Simulation summary

Al3GaBAs5 (space group R3m, #160), R3m-ordered, unlike-pair fraction 29% by HSE => computed electronic band gap 1.05 eV
AlNiLa (space group C2/m, #12), [010], [100] shear strain component = +3.38% by r2SCAN+rVV10 => computed electronic band gap 0.00 eV; vs measured: unstrained AlNiLa (phase not stated): band gap = 0 eV (a metal, no gap)
Zr4HfSe5Te5 (space group P3m1, #156), same cell size and shape as HfTi4Se5Te5 by SCAN+rVV10 => computed electronic band gap 0.00 eV
Ga2PtSrSi (space group I4mm, #107), 5 GPa by HLE17 => computed electronic band gap 0.00 eV
NpN2 (space group Fm-3m, #225) by rMS-RPBEl => computed electronic band gap 0.00 eV
TaCs3S4 (space group I-42m, #121) by DFT-LDA => computed electronic band gap 2.50 eV
Sb2InSn (space group P4/mmm), -2% biaxial strain in the (001) plane by HISS => computed electronic band gap 0.00 eV
Mg2Sr2SiGe (space group Pmc21, #26), same cell size and shape as Ba2Mg2SiGe by GGA-PBEsol => computed electronic band gap 0.00 eV
PbTlBr3 (space group Pm-3m, #221) by N12-SX => computed electronic band gap 2.10 eV
ZnInPO (space group Pmc21), -1.5% uniaxial strain along [100] by GGA-PBEsol => computed electronic band gap 0.00 eV
Fe2MoTiAs4 (space group Pm, #6), same cell size and shape as CrMoFe2As4 by HISS => computed electronic band gap 0.00 eV
Sn2GeSi5 (space group P1) by GGA-PBEsol (remark: doubtful: the gap is so narrow that the bands may be crossed or inverted) => computed electronic band gap 0.05 eV
Al3BAs3Sb (space group Amm2, #38) by HSE => computed electronic band gap 1.43 eV
Al6NAs5 (space group R3) by HSE => computed electronic band gap 1.23 eV
BiSbS4 (space group P1) by GW (G₀W₀@PBE) => computed electronic band gap 1.44 eV
C4Cl4S3 (space group P-1, #2) by HSE06+D3 => computed electronic band gap 3.24 eV
Pd5V (space group Cmmm, #65), -1.6% biaxial strain parallel to (100) by PBEsol+DMFT => computed electronic band gap 0.00 eV
Co3Al (space group R-3m, #166) by r²SCAN => computed electronic band gap 0.00 eV
GaZnCo2Pt2Hf2 (space group P-4m2, #115), +1.5% [110] uniaxial strain by PBEsol+DMFT => computed electronic band gap 0.00 eV
InCaI3 (space group R3m, #160) by r2SCAN+rVV10 => computed electronic band gap 3.62 eV
C4H4N8 (space group P21/c, #14) by PBEsol+D3(BJ) => computed electronic band gap 2.21 eV
Nb2ZrHfN4 (space group P3m1, #156) by HSE06+D3(BJ) => computed electronic band gap 0.00 eV
ordered SiS0.5Se1.5 (space group C2/m, #12), C2/m-ordered, unlike-pair fraction 50% by HSEsol => computed electronic band gap 3.13 eV
C7H7BrN2S (space group P-1), at 2 GPa by HSEsol => computed electronic band gap 4.19 eV